Al8Mo3 in C2/m, C_i-v_Al pair, vacancy on the 4i Al site whose nearest neighbor is Al at 2.65 Å, cell with β = 101° | RPBE (remark: not checked against measurements) | relative formation energy of C (most stable site = 0) under extreme Al-rich conditions, at which a native defect forms at no energy cost 2.01 eV | relative formation energy of C (most stable site = 0) under extreme Mo-rich conditions, at which a native defect forms at no energy cost 1.12 eV | relative formation energy of C (most stable site = 0) at chemical potentials midway between the two limits 1.56 eV
Al2Ca in Fd-3m, rearranged defect that began as C on Ca's site | DFT (r2SCAN) (remark: not checked against measurements; a host atom left its site as it relaxed) | relative formation energy of C (most stable site = 0) under extreme Al-rich conditions, at which a native defect forms at no energy cost 0.34 eV | relative formation energy of C (most stable site = 0) under extreme Ca-rich conditions, at which a native defect forms at no energy cost 2.62 eV | relative formation energy of C (most stable site = 0) at chemical potentials midway between the two limits 1.48 eV